Calculated properties

Calculations on 12R-Ba4ZrRu3O12 with BEEF-vdW (remark: doubtful: it includes the strain energy of another functional's geometry) yield a formation energy of -2.3 eV per atom.
Calculations on rhombohedral Sn4SbP2 in R-3m with DFT-HSE06 (remark: doubtful: it includes the strain energy of another functional's geometry) yield a formation energy of 0.1 eV per atom.
Calculations on orthorhombic Hf6VZn5 in Cmmm with DFT-PBEsol yield a formation energy of -0.2 eV per atom.
Calculations on monoclinic Cd3Zn3S2Te4 in Pm with DFT-PBEsol yield a formation energy of -0.4 eV per atom.
Calculations on In8Ga in I4/mmm with DFT (LDA) (remark: doubtful: it includes the strain energy of another functional's geometry) yield a formation energy of 0.0 eV per atom.
With r²SCAN+rVV10, we obtain for monoclinic CsTaAsPO8 in Cm a formation energy of -2.4 eV per atom.
Calculations on monoclinic Ca4PdIn in C2/c with SOGGA (remark: doubtful: it includes the strain energy of another functional's geometry) yield a formation energy of -0.4 eV per atom.
Calculations on hexagonal Ca3MnGa3Ge2 in P-62m with DFT-HSE06 (remark: doubtful: it includes the strain energy of another functional's geometry) yield a formation energy of -0.4 eV per atom.
Calculations on monoclinic SnPb5SeTe2S3 in Pm with DFT-r2SCAN yield a formation energy of -0.5 eV per atom.
With TM, we obtain for HfMoSi4 in P4/mmm a formation energy of -0.6 eV per atom.
With PET-OMat-S (machine-learned potential), we obtain for orthorhombic Fe12Ga3Ge in Imm2 a formation energy of -0.1 eV per atom.
Calculations on rhombohedral YLuO3 in R-3 with DFT-PBEsol yield a formation energy of -3.6 eV per atom.